Calculated properties

formula, system, expt., method, result
hexagonal NbSi2, "(0001) surface plane, 4.4 Å film", NbSi2 (P6222): work function 4.34 eV, DFT (PBE), work function φ 4.35 eV
galaxite (MnAl2O4), "Al_Mn^0 defect, 28-atom cell, from the pure elements", -, r2SCAN meta-GGA, defect formation enthalpy ΔHf 0.49 eV